With DFT (PBE), we obtain for HfZrVRe3 (space group P63mc) a density of 14.17 g/cm³, a mean distance to the nearest neighbour of 2.758 Å, a lattice constant a of 5.300 Å, a lattice constant c of 8.474 Å, a mean distance from Hf to its 16 nearest neighbours of 3.118 Å and a mean distance from Zr to its 16 nearest neighbours of 3.118 Å. Calculations on a (0 1 0)-oriented surface of InGaN₂ (space group Cm, No. 8) (film 8.4 angstroms in thickness) with r²SCAN+D3(BJ)-ATM (remark: doubtful: it includes the strain energy of another functional's geometry) yield a surface energy of 1.7 J/m2. With HSE06@PBE, we obtain for a (1 0 0)-oriented surface of Ag₂IBr (space group P4/nmm, No. 129) (film 6.4 angstroms in thickness) a calculated smallest direct gap of 1.454 eV. With DFT (PBEsol), we obtain for a (0 0 1)-oriented surface of SnBi (space group Cmce, No. 64) (film 9.7 angstroms in thickness) a surface energy of 0.5 J/m2. Calculations on W₂MoN₃ (space group Pmn2₁, No. 31) with PET-MAD-S 1.6 (machine-learned potential) yield an energy of formation of -0.3 eV/atom. With DFT (PBE), we obtain for a neutral silicon-site vacancy (VSi) (site 5 of 5) in CSi₉ (space group I4̄m2, No. 119) (calculated in a cell of 50 atoms) a mean outward shift of the defect site's first shell of neighbours of -0.384 Å and a largest shift of a host atom of 0.490 Å. Calculations on a (1 1 0)-oriented surface of PdNiAu₂ (space group P4/mmm, No. 123) (film 4.1 angstroms in thickness) with DFT (PBE) yield a mean distance to the nearest neighbour of 2.639 Å, a distance between the film's outermost nuclei of 2.189 Å and a shortest distance between two atoms of 2.585 Å. Calculations on a neutral oxygen-site vacancy (VO) in AuNiO₂ (space group P6₃/mmc, No. 194) (calculated in a cell of 32 atoms) with DFT (PBEsol) (remark: doubtful) yield a density of states within about 0.4 eV of the Fermi level of 0.492 states/eV per atom, a spin polarisation near the Fermi level of 22.59 %, a net spin moment of the cell of 4.807 μB and a largest spin moment on one atom of 1.093 μB. Calculations on LuOs₂Si₂ (space group I4/mmm, No. 139) with DFT (PBE) yield a density of states within about 0.2 eV of the Fermi level of 0.579 states/eV per atom. Calculations on a (0 0 1)-oriented surface of pyrite-type PtSb₂ (film 6.5 angstroms in thickness) with DFT (PBE) yield an electron affinity of 4.5 eV. Calculations on the (100) surface of Ti3CN2 (space group C2/m) (9.0 Å film) with PET-MAD-S 1.6 (machine-learned potential) yield a surface energy of 3.6 J/m2. With DFT (PBEsol), we obtain for zinc-blende AlP (space group F4̄3m, No. 216) a volume of 20 Å³/atom. With DFT (PBEsol), we obtain for a (1 0 0)-oriented surface of FeCoPt (space group Imm2, No. 44) (film 5.3 angstroms in thickness) a mean distance to the nearest neighbour of 2.440 Å, a distance between the film's outermost nuclei of 3.813 Å and a shortest distance between two atoms of 2.398 Å. With DFT (PBE), we obtain for a mercury-for-zinc substitution (HgZn) (site 1 of 5) in Zn₅SeTe₄ (space group R3m, No. 160) (1 out of 20) a calculated widest gap near the Fermi level of 0.603 eV and a calculated gap between filled and empty levels of 0.603 eV. With DFT (PBEsol), we obtain for Sn2ZrGeSi4O16 (space group Fmmm) a mean distance from Zr to its 6 nearest neighbours of 2.027 Å. Calculations on the (001) surface of MoPt2 (space group Immm) (8.4 Å film) with SevenNet-l3i5 (machine-learned potential) yield a surface energy of 2.0 J/m2. With PBE+D3(BJ), we obtain for AuHg3O2 (space group Pmma) a lattice constant a of 6.511 Å, a lattice constant b of 7.191 Å, a lattice constant c of 4.862 Å, a density of 12.12 g/cm³, a mean distance to the nearest neighbour of 2.203 Å and a mean distance from O to its 2 nearest neighbours of 2.079 Å. With rev-vdW-DF2, we obtain for an arsenic-for-tellurium substitution (AsTe) (next to 1 Hf and 2 Ti) in HfTiSe₂Te₂ (space group Pm, No. 6) (1 out of 8) a substitution energy of 0.8 eV. With DFT-LDA, we obtain for an atomically thin sheet of molysite (FeCl₃) (space group R3̄, No. 148) (1 monolayer) (remark: not the ground state) a largest spin moment on one atom of 3.679 μB. Calculations on the (010) surface of GeSi7 (space group Cmm2) (4.7 Å film, hydrogen-capped) with HSE06@PBE yield an ionization energy of 5.4 eV. With HSE06@PBE, we obtain for a neutral oxygen-site vacancy (VO) (site 5 of 5) in Cd₂SiMoO₇ (space group Cm, No. 8) (calculated in a cell of 33 atoms) a calculated widest gap near the Fermi level of 2.240 eV and a calculated gap between filled and empty levels of 2.240 eV. With PBE+D3(BJ), we obtain for neutral niobium on the tungsten site (NbW) in NbWS₂Se₂ (space group P3m1, No. 156) (calculated in a cell of 24 atoms) a mean outward shift of the defect site's first shell of neighbours of 0.028 Å and a largest shift of a host atom of 0.039 Å. With DFT (PBEsol), we obtain for the (10-10) surface of Co2AlSi2 (space group P-3m1) (10.2 Å film) a density of states within about 0.2 eV of the Fermi level of 0.510 states/eV per atom. With DFT (r2SCAN), we obtain for the (10-10) surface of ZrOs2 (space group P63/mmc) (13.4 Å film) a mean distance to the nearest neighbour of 2.651 Å, a distance between the film's outermost nuclei of 12.03 Å and a shortest distance between two atoms of 2.393 Å.